r2SCAN ΔSCF on r2SCAN+rVV10 geometries run on Mo(110) with half a monolayer of O adsorbed at three-fold hollows in a (2×1) pattern, surface Mo atom (bonded to 2 O and 10 Mo, and to N of the adsorbate; 1.0 Å below the adsorbate-free surface's top heavy atom) beside reacted Hf(NMe2)4 (split into C6H18HfN3 (on Mo and O) and C2H6N (on Mo)), adsorbate coverage of 0.89 per nm² (remark: its lab check passed, but had no case like this; other products may be lower) finished: BE(Mo 3d5/2) relative to the Fermi edge with single-line experimental calibration = 228.40 eV, ΔBE(Mo 3d5/2) vs. the substrate peak = 0.50 eV, Mo 3d5/2 core-level shift excluding final-state screening, relative to the same line of the substrate = 0.55 eV, Mo 3d5/2 XPS shift due to final-state effects, measured from the substrate's own peak = -0.05 eV